At the RPBE on r2SCAN+rVV10 geometries level, a metal-ferroelectric-metal stack of (001)-oriented P4mm PbTiO3 and Pt(001) electrodes at zero bias (17-cation-plane film, PbO-ended, fcc Pt epitaxially strained to the film, abrupt interfaces, one polar domain, outermost cation layer at the top interface 100 % Ba, positive bound charge at the top interface) (remark: the same calculation in HSE06 missed its lab check; carriers spilled into the film in r2SCAN+rVV10, so barriers and fields reflect a pinned band edge, not the interface) shows an electron barrier height for polarization directed away from the interface of 1.02 eV, a φBn at the interface where P points from the film into the electrode of -0.13 eV, a Schottky barrier for holes ΦBp (P away from the contact) of 0.71 eV and a p-type SBH (polarization into the interface) of 1.86 eV.
At the TASK on r2SCAN+rVV10 geometries level, a shorted capacitor of wurtzite Al0.67Sc0.33N (0001) between Ti-ended TiN(111) electrodes (8 cation planes thick, ordered alloy with zigzag chains of the rarer cation, rock-salt TiN strained to fit the film, abrupt single-domain model, with Nb in place of the metal of the electrode's first plane at its top interface, polarized toward the top interface) (remark: the same calculation in HSE06 missed its lab check; the electrode is strained by up to 5.6%) shows an electron barrier height for polarization directed away from the interface of 0.93 eV, a φBn at the interface where P points from the film into the electrode of 1.98 eV, a Schottky barrier for holes ΦBp (P away from the contact) of 3.09 eV and a p-type SBH (polarization into the interface) of 2.04 eV.
According to RPBE on r2SCAN+rVV10 geometries, a short-circuited W(110)/wurtzite ZnO(0001)/W(110) capacitor (8 cation monolayers thick, bcc tungsten strained to fit the film, single domain) (remark: the same calculation in HSE06 missed its lab check; an interface reacted; sensitive to the k-mesh; a band edge is near the Fermi level in r2SCAN+rVV10, so carriers may spill into the film) has an electron barrier height for polarization directed away from the interface of -0.85 eV, a φBn at the interface where P points from the film into the electrode of -0.69 eV, a Schottky barrier for holes ΦBp (P away from the contact) of 1.76 eV and a p-type SBH (polarization into the interface) of 1.60 eV.
According to HSE06 band edges on the r2SCAN+rVV10 line-up, a shorted FeCAP made of (111)-oriented Pca21 Hf0.5Zr0.5O2 and Ru(0001) electrodes (6 cation layers thick, ordered cation sublattice, hcp Ru matched to the film's in-plane cell, single-domain model with abrupt interfaces, polarization taken relative to cubic fluorite, Pt-substituted first electrode plane at the top interface, polarization pointing away from that interface) (remark: this method missed its lab check) has an electron barrier height for polarization directed away from the interface of 2.75 eV, a φBn at the interface where P points from the film into the electrode of 2.49 eV, a Schottky barrier for holes ΦBp (P away from the contact) of 2.99 eV and a p-type SBH (polarization into the interface) of 3.26 eV.
According to RPBE on r2SCAN+rVV10 geometries, a shorted Hf0.5Zr0.5O2 FeCAP (Pca21 phase, (001) orientation) with NbN(110) on both sides (cation-ordered monodomain film of 8 cation layers, rocksalt NbN electrodes strained to the film lattice, sharp interfaces, P relative to cubic fluorite) (remark: the same calculation in HSE06 missed its lab check) has a φBn at the interface where P points from the film into the electrode of 0.30 eV.
According to PBEsol on r2SCAN+rVV10 geometries, a shorted FeCAP made of (001)-oriented Pca21 HfO2 and Mo(110) electrodes (8 cation planes thick, bcc Mo strained to fit the film, abrupt single-domain model, polarization counted from cubic fluorite, with 1/2 H added for each outermost cation at its top interface, polarized toward the top interface) (remark: the same calculation in HSE06 missed its lab check) has an electron barrier height for polarization directed away from the interface of 1.65 eV, a φBn at the interface where P points from the film into the electrode of 1.97 eV, a Schottky barrier for holes ΦBp (P away from the contact) of 2.74 eV and a p-type SBH (polarization into the interface) of 2.43 eV.
At the LDA on r2SCAN+rVV10 geometries level, a capacitor at V = 0 (film: wurtzite Ga0.67Sc0.33N (0001), both electrodes: HfN (111) with N termination) (8 cation layers, ordered alloy whose minority cations form zigzag chains, rocksalt HfN pseudomorphic to the film, single ferroelectric domain, abrupt junctions) (remark: the same calculation in HSE06 missed its lab check; an electrode reconstructed) shows an electron barrier height for polarization directed away from the interface of 2.58 eV, a φBn at the interface where P points from the film into the electrode of 1.16 eV, a Schottky barrier for holes ΦBp (P away from the contact) of 0.44 eV and a p-type SBH (polarization into the interface) of 1.85 eV.
At the LDA on r2SCAN+rVV10 geometries level, a shorted FeCAP made of (001)-oriented Pca21 Hf0.5Zr0.5O2 and Re(0001) electrodes (ordered alloy, 8 cation layers thick, Re (hcp) strained to the film's in-plane lattice, single-domain state, abrupt interfaces, polarization zero at cubic fluorite) (remark: the same calculation in HSE06 missed its lab check; the electrode is strained by up to 5.5%) shows an electron barrier height for polarization directed away from the interface of 1.27 eV, a φBn at the interface where P points from the film into the electrode of 2.10 eV, a Schottky barrier for holes ΦBp (P away from the contact) of 2.75 eV and a p-type SBH (polarization into the interface) of 1.91 eV.
At the LDA on r2SCAN+rVV10 geometries level, a shorted capacitor of polar (Pca21) HfO2 (001) between W(110) electrodes (8 cation planes thick, bcc W strained to fit the film, abrupt single-domain model, polarization counted from cubic fluorite, with 1/2 N added for each outermost cation at its top interface, polarized toward the top interface) (remark: the same calculation in HSE06 missed its lab check) shows an electron barrier height for polarization directed away from the interface of 1.45 eV, a φBn at the interface where P points from the film into the electrode of 1.64 eV, a Schottky barrier for holes ΦBp (P away from the contact) of 2.86 eV and a p-type SBH (polarization into the interface) of 2.67 eV.
According to LDA on r2SCAN+rVV10 geometries, a short-circuited Ni(111)/wurtzite Al0.67Sc0.33N(0001)/Ni(111) capacitor (single-domain film of 8 cation layers, minority cations ordered in zigzag chains, sharp interfaces, fcc Ni electrodes strained to the film lattice) (remark: the same calculation in HSE06 missed its lab check) has an electron barrier height for polarization directed away from the interface of 1.26 eV, a φBn at the interface where P points from the film into the electrode of 1.35 eV, a Schottky barrier for holes ΦBp (P away from the contact) of 1.50 eV and a p-type SBH (polarization into the interface) of 1.41 eV.
According to TASK on r2SCAN+rVV10 geometries, a shorted metal-ferroelectric-metal structure of Pca2_1 Hf0.5Zr0.5O2(001) with Ti-terminated TiN(111) as top and bottom electrodes (cation-ordered monodomain film of 10 cation layers, rocksalt TiN electrodes strained to the film lattice, sharp interfaces, P relative to cubic fluorite) (remark: the same calculation in HSE06 missed its lab check; the film became distorted at an interface) has a φBn at the interface where P points from the film into the electrode of 0.50 eV.
At the HSE06 band edges on the r2SCAN+rVV10 line-up level, a shorted capacitor of wurtzite Ga0.67Sc0.33N (0001) between V-ended VN(111) electrodes (8 cation planes thick, ordered alloy with zigzag chains of the rarer cation, rock-salt VN strained to fit the film, single domain) (remark: this method missed its lab check; an interface reacted; rough, as the potential in the film isn't linear) shows an electron barrier height for polarization directed away from the interface of 1.49 eV, a φBn at the interface where P points from the film into the electrode of 1.54 eV, a Schottky barrier for holes ΦBp (P away from the contact) of 2.77 eV and a p-type SBH (polarization into the interface) of 2.72 eV.
At the HSE06 band edges on the r2SCAN+rVV10 line-up level, a short-circuited W(110)/wurtzite Zn0.67Mg0.33O(0001)/W(110) capacitor (8 cation layers, ordered zigzag-chain alloy, bcc W electrodes lattice-matched to the film, monodomain) (remark: this method missed its lab check; the electrode is strained by up to 5.7%; an interface reacted; carriers spilled into the film in r2SCAN+rVV10, so barriers and fields reflect a pinned band edge, not the interface) shows an electron barrier height for polarization directed away from the interface of -0.31 eV, a φBn at the interface where P points from the film into the electrode of 0.39 eV, a Schottky barrier for holes ΦBp (P away from the contact) of 3.75 eV and a p-type SBH (polarization into the interface) of 3.05 eV.